Simulation summary

GeSi2Se6 (Fdd2); r2SCAN+rVV10; magnetic moment 0.00 μB per atom
Nb3Ge5 (C2); r2SCAN; magnetic moment 0.00 μB per atom
rocksalt VC; r2SCAN; magnetic moment 0.00 μB per atom
AgHf2O3(BO3) (P-1); HSE06; magnetic moment 0.00 μB per atom
bixbyite Ga2O3; r2SCAN+U; magnetic moment 0.00 μB per atom
Al2RhO5 (C2/c); r2SCAN (remark: the magnetic order is undecided); magnetic moment 0.10 μB per atom
Fe5AsN4 (Pmm2); r2SCAN+rVV10; magnetic moment 0.00 μB per atom
SrCa2In2N4 (P21/m); HSE06; magnetic moment 0.00 μB per atom
Y2Cu2MgS5 (P21/c); r2SCAN+rVV10; magnetic moment 0.00 μB per atom
Al2ZrS5 (C2/c); r2SCAN+rVV10; magnetic moment 0.00 μB per atom
Ba2FeCrO5 (Pmc21); r2SCAN+U; magnetic moment 0.00 μB per atom
SrRh2Se4 (P21/m); r2SCAN; magnetic moment 0.00 μB per atom